{"formula": "In3AlAs4", "sg": "R-3m, rhombohedral", "xc": "HSE06 hybrid DFT", "calculated bandgap energy [eV]": 0.00}
{"formula": "CaIrFeP2", "sg": "I-4m2, tetragonal", "xc": "r2SCAN meta-GGA", "elastic stiffness coefficient c33 [GPa]": 118.3, "elastic stiffness coefficient c44 [GPa]": 91.95, "Poisson's ratio ν_H in the Hill approximation": 0.196, "v_L (polycrystal) [km/s]": 5.571, "polycrystalline shear wave velocity [km/s]": 3.425, "θ_D from the mean sound velocity [K]": 455.1}
{"formula": "Sc2PtCu2", "sg": "I4/mmm, tetragonal", "case": "-2.4% uniaxial strain along [110], other dimensions held", "xc": "r2SCAN meta-GGA", "density of states within about 0.2 eV of the Fermi energy [states/eV per atom]": 0.351, "energy relative to the unstrained structure [meV atom⁻¹]": 6.924, "σ (uniaxial, tension positive) [GPa]": -5.921}
{"formula": "Sr2CuZn2Sb3", "sg": "P6_3/mmc, hexagonal", "case": "at 1.5 GPa", "xc": "DFT (PBEsol)", "V/N [Å³/atom]": 25.3}
{"formula": "AlGaTa2O8", "sg": "Cm, monoclinic", "xc": "TPSS", "remark": "doubtful: it includes the strain energy of another functional's geometry", "ΔE_f [eV atom⁻¹]": -2.71}
{"formula": "ZrNbSnS6", "sg": "P3m1, trigonal", "xc": "rev-vdW-DF2", "V/N [Å³/atom]": 21.4}
{"formula": "C2N2S", "sg": "Pbca, orthorhombic", "case": "+1% biaxial strain in the (100) plane", "xc": "HSE06+D3(BJ)", "calculated bandgap energy [eV]": 4.97}
{"formula": "RePd2Co", "sg": "I4/mmm, tetragonal", "case": "on the lattice of MnPd2Co", "xc": "r2SCAN meta-GGA", "density of states within about 0.2 eV of the Fermi energy [states/eV per atom]": 1.039, "mean magnitude of the group velocity on the Fermi surface [10⁵ m/s]": 2.753, "spin polarization near the Fermi level [%]": 1.64, "highest spin moment of any atom [Bohr magnetons]": 2.000}
{"formula": "Mg2CuInS4", "sg": "I-42m, tetragonal", "xc": "DFT (PBEsol)", "lowest zone-center optical phonon frequency (negative if imaginary) [cm-1]": 80.09}
{"formula": "YSO", "sg": "C2/m, monoclinic", "case": "Cm order with 54% unlike pairs", "xc": "DFT (PBEsol)", "total energy minus that of the Cm configuration in which 82% of pairs are unlike [meV atom⁻¹]": 263.9}
{"formula": "NaLuSe2", "sg": "R-3m, rhombohedral", "xc": "MVS", "calculated bandgap energy [eV]": 2.60}
{"formula": "Nb5Rh", "sg": "C2/m", "xc": "MACE-MPA-0 (machine-learned potential)", "bulk modulus [GPa]": 215}
{"formula": "Mo2InGaO8", "sg": "Imm2", "xc": "r2SCAN meta-GGA", "distance from Mo to its farthest first-shell neighbor [Å]": 2.049}
{"formula": "Cd2Hg2Te3S", "sg": "P1, triclinic", "case": "-1% uniaxial strain along [001]", "xc": "r2SCAN meta-GGA", "calculated minimum direct band gap [eV]": 0.285}
{"formula": "Hf4Sb2AsP", "sg": "P-3m1, trigonal", "xc": "r2SCAN meta-GGA", "density of states within about 0.2 eV of the Fermi energy [states/eV per atom]": 0.219, "shear modulus (VRH average) [GPa]": 69.64, "modulus of elasticity (Hill average) [GPa]": 176.1, "elastic stiffness coefficient c11 [GPa]": 182.1, "elastic stiffness coefficient c12 [GPa]": 82.68, "elastic stiffness coefficient c13 [GPa]": 97.31}
{"formula": "Ti2CoPd2Si4", "sg": "P-3m1", "case": "+1.6% uniaxial strain along [11-20]", "xc": "v2-sregTM", "calculated bandgap energy [eV]": 0.00}